DFT results

Calculations on an ordered monolayer of the phosphonic acid C4H11O3P (R-PO(OH)2 → RPO3* + H2, R = butyl) on bare (100)-oriented TiN surface (grafting density 3.2 molecules/nm², 2 per simulation cell) with rev-vdW-DF2 (remark: not checked against measurements) yield an energy change per molecule on reaction of the gas with the uncoated surface (negative if energy is released) of -3.32 eV, an energy change per unit area on reaction of the gas with the uncoated surface (negative if energy is released) of -10.6 eV/nm² and a work function of the bare surface of 3.19 eV.